amorphous Ga-Zn oxide (Ga:Zn = 1:2), O atom (bonded to 2 Ga and 1 Zn at 1.85 to 1.95 Å), defect-free, quenched sample 7 by r2SCAN (remark: such values missed their lab check; a learned potential made the glass) -> ¹⁷O QCC (C_Q) 6.01 MHz, electric-field-gradient (EFG) asymmetry η 0.13
m-hafnium(IV) oxide, interstitial N atom complexed with substitutional Ti on the Hf site, charge +2, C1 symmetry, local vibrational mode: the highest of 2 by RPBE at r²SCAN's lattice (remark: its lab check passed, but had no case like this) -> ω$_{harm}$ 1065 cm⁻¹
gaseous TeO2(OH)2, name: dihydroxodioxotellurium by G0W0@ωB97X-D3(BJ)//ωB97X-D3(BJ) (remark: not checked against measurements) -> binding energy of occupied level 8 counted down from the HOMO, degenerate levels counted once 19.0 eV, binding energy of occupied level 9 counted down from the HOMO, degenerate levels counted once 21.4 eV, binding energy of occupied level 10 counted down from the HOMO, degenerate levels counted once 29.4 eV, binding energy of occupied level 11 counted down from the HOMO, degenerate levels counted once 30.3 eV, binding energy of occupied level 12 counted down from the HOMO, degenerate levels counted once 32.7 eV, binding energy of occupied level 13 counted down from the HOMO, degenerate levels counted once 33.6 eV
tetragonal (P42/nmc) Hf0.5Zr0.5O2 with Ba on 6.25% of the cation sites and compensating vacancies on 3.12% of the O sites, clamped to the polar phase's (111) plane at 0% biaxial strain, in its own lowest orientation, one quasi-random Hf15Zr15Ba2O62 cell by LDA (remark: the same calculation in r2SCAN+rVV10 missed its lab check; the tetragonal cell is distorted, and is tetragonal only on average) -> mean static dielectric constant at fixed strain 28.1, static relative permittivity perpendicular to the film plane, strain held fixed, 4-fold axis inclined about 55° to the normal 28.1, ε$_{min}$^S (static, smallest principal value) 24.8, middle principal static relative permittivity at fixed strain 28.0, maximum principal static dielectric constant, strain-clamped 31.5
unsupported (011) nanosheet comprising 8 cationic layers of orthorhombic Pca21-ZrO$_{2}$, polar axis c, with 4 H2O taken up on each face and 1 × (H⁺ taken off on the positive face and H⁺ added on the negative face) per 38 Å² cell by one-shot HSE06 on r²SCAN+rVV10 orbitals and geometries (remark: not checked against measurements; the bare film is only metastable; some molecules are loosely bound and turn easily; sensitive to the arrangement of H) -> Δ(E$_{vac}$ − E$_{VBM}$) relative to the bare film (bulk VBM, mean of the two faces) 0.18 eV
amorphous In-Ga oxide (In:Ga = 1:2), O atom (bonded to 3 Ga; 2.86 Å from the defect) at interstitial H (charge -1; as a hydroxyl; nearest metals Ga at 2.5 Å, Ga at 2.6 Å, In at 2.6 Å, Ga at 2.8 Å and In at 2.8 Å) by LAK on r²SCAN geometries (remark: such values missed their lab check; a learned potential made the glass; metals trap two of the electrons, and in HSE06 such forms are almost never as stable as charge +1; includes a lasting rearrangement of the glass) -> ¹⁷O QCC (C_Q) 4.87 MHz
low quartz (silicon(IV) oxide), substitutional S on the O site complexed with substitutional N on the O site, charge 0, spin 1/2, about C1 symmetry, nucleus: O with 2 Si at 1.61 to 1.62 Å, 2.62 Å from the atom with the most spin by r²SCAN on HSE06 geometries (remark: in a test radical the isotropic part was over 25% off the all-electron value) -> ¹⁷O Fermi contact term -4.74 MHz, anisotropic part b of the ¹⁷O hyperfine interaction (A∥ = a$_{iso}$ + 2b) -7.71 MHz
HCOO on acac-precovered Rh(111) (1.3 acac/nm²), 1.57 nm² cell, acac: acetylacetonate by r²SCAN+rVV10//rev-vdW-DF2 (remark: the same calculation in rev-vdW-DF2 missed its lab check on clean surfaces; the slab's lower magnetic state isn't used; the clean surface's cell may differ in width) -> adsorption energy relative to that on the clean surface (positive = destabilized) -0.15 eV
aqueous cleavage of the Si-Ge bond of SiH-Ge at a corner of a ten-atom cage cut from silicon and capped with H, as on a (111) face, with Si elsewhere (a cluster model of SiGe) by HF, 3 further explicit waters, etchant at 1 mol/L, associative path by ωB97M-V/SMD//B3LYP-D4 (remark: this method missed its lab check; the change with temperature is unreliable; rough, as its top isn't a saddle; ωB97M-V's barriers for Ge and SiGe are far above those from measured etch rates) -> Gibbs free energy barrier at 80 °C (largest rise from the reactants or any preceding minimum) 121.9 kJ mol⁻¹, log10(k$_{Eyring}$/s⁻¹) per bond at 80 °C with 1 mol/L etchant -5.2
4H-SiC (P63mc), C on Si's site next to Cl on C's site, 4H polytype, charge 0, spin 1/2, on the hexagonal site of C and the quasi-cubic site of Si, about Cs symmetry, nucleus: Si with 4 C at 1.88 to 1.91 Å and 1 Si at 2.65 Å, 2.65 Å from the atom with the most spin, mean of 2 alike by DD-PBE0 on HSE06 geometries -> Voronoi spin population of the atom 0.056 electrons
gas-phase protolysis ScCp2Cl + HCl → ScCpCl2 + CpH by ωB97X-D3(BJ) -> Sc-Cl distance (new bond, first product) 2.30 angstrom, BO_Mayer(Sc–Cl) of the new bond in product 1 1.04, charge on Sc in the first product from Hirshfeld population analysis 0.54 e, length of the newly formed H–C bond in the second product 1.11 angstrom, Mayer bond order of the new H-C bond in the second product 0.92
rhodium monosilicide (P2$_{1}$3), mode I cleavage on (100), B20 structure, cut between atomic planes 1.43 Å apart, with Rh and Si outermost on both sides by r2SCAN -> traction at a rigid opening displacement of 1.4 Å 10.6 GPa, traction at a rigid opening displacement of 1.9 Å 5.23 GPa, traction at a rigid opening displacement of 2.6 Å 2.07 GPa, traction at a rigid opening displacement of 3.6 Å 0.55 GPa